First-principles data

DFT (PBEsol) predicts that CoNiSi4 in Pmmn (-1.5% biaxial strain in the (100) plane) has a volume per atom of 12.4 Å³/atom.
DFT (PBEsol) gives Ga4AlN2As3 in R3m (+2% biaxial strain in the (0001) plane) a mean density of states in a window of roughly ±0.2 eV centred on EF of 0.072 states/eV per atom, an E_strain of 6.980 meV per atom and an avg. in-plane stress (+ = tension) of 3.390 GPa.
v2-sregTM gives TiVO₃ in Pm3̄m, cubic (remark: not the ground state) a magnetization M of 0.49 μ_B/atom.
As measured, unstrained ZnTe (zincblende, F-43m) has a band gap of 2.28 eV (300 K). r2SCANh predicts that ZnTe in P6422 (-2% biaxial strain in the (10-10) plane) has a calculated lowest direct band-gap energy E_dir of 1.403 eV.
r2SCAN meta-GGA gives CsSrH₃ in Pm3̄m, cubic an electron band mass of 0.47 m_0.
optB88-vdW predicts that TiCu₃Al₂ in P6₃/mmc, hexagonal has a mean density of states in a window of roughly ±0.4 eV centred on EF of 0.479 states/eV per atom.
r2SCAN+rVV10 gives CsTaBr₃ in P6₃/mmc, hexagonal (remark: doubtful: it includes the strain energy of another functional's geometry) an enthalpy of formation of -1.29 eV per atom.
HSE06 hybrid DFT gives PbCdTeSe in P4/mmm, tetragonal a calculated Eg of 0.00 eV.